Simulation summary

[HSE06] cubic BaSrAuAg (F-43m): calculated bandgap = 0.00 eV
[PET-MAD-S 1.6 (machine-learned potential)] tetragonal RuPtCuAl3 (I4/mmm) (remark: doubtful: the cell and its end members may not have kept one structure): mixing energy relative to Ru2CuAl3 and Pt2CuAl3 in the P4/mmm structure = -27.62 meV per atom
[HSE06] orthorhombic YScGa2 (Amm2) (remark: without LO-TO splitting): highest-frequency Γ mode without LO–TO splitting = 225 cm⁻¹
[PET-OMat-S (machine-learned potential)] tetragonal AlBN2 (P-4m2), -4.5% uniaxial deformation along [100], cell otherwise fixed: energy difference ΔE with respect to the unstrained lattice = 32.79 meV per atom, uniaxial stress σ (positive in tension) = -29.92 GPa
[PBEsol] hexagonal close-packed Ag: average DOS within approximately ±0.4 eV of the Fermi level = 0.276 states/eV per atom, unscreened plasma energy averaged over polarisation directions = 9.049 eV, free-carrier plasma energy in the ab plane = 9.030 eV, ħω_p,c = 9.089 eV, direction-averaged resistivity scaling figure of merit (ρ_0λ) = 8.212 10⁻¹⁶ Ω m², resistivity–mean free path product in the basal plane = 8.003 10⁻¹⁶ Ω m²; vs lab value: Ag (Fm-3m): plasma energy 9.12 eV (Drude model), plasma energy 9.2 eV (optical constants)
[PBEsol] In2GaP2Sb (P3m1) (remark: without LO-TO splitting): highest-frequency Γ mode without LO–TO splitting = 319 cm⁻¹
[MS-B86bl] tetragonal VRu2Zn (P4/mmm), -1.5% uniaxial deformation along [110], cell otherwise fixed: average DOS within approximately ±0.2 eV of the Fermi level = 0.654 states/eV per atom, average Fermi velocity = 3.640 10⁵ m/s, energy difference ΔE with respect to the unstrained lattice = 4.506 meV per atom, uniaxial stress σ (positive in tension) = -6.747 GPa
[AM05] La2NiGa (R3m): calculated bandgap = 0.00 eV
[r2SCAN] hexagonal Ta5MoN6 (P-62m): cell volume per atom = 10.7 Å^3/atom
[r2SCAN] γ′-Ni3Ga: length of lattice vector a = 3.539 Å, crystal density = 9.208 g/cm3, mean distance to the closest neighbouring atom = 2.503 Å; vs lab value: a = 3.582 Å (ordered Cu3Au type)
[PBEsol] hexagonal SnTe (P63/mmc): crystal density = 5.237 g/cm3, mean distance to the closest neighbouring atom = 3.077 Å, length of lattice vector a = 5.329 Å, lattice parameter c = 6.350 Å, shortest distance between tin and a neighbouring atom = 3.077 Å; vs lab value: SnTe (Fm-3m): density 6.44 g/cm³
[r2SCAN] orthorhombic PtAl2 (Pnnm), lattice parameters set to PtSi2 values: average DOS within approximately ±0.2 eV of the Fermi level = 0.363 states/eV per atom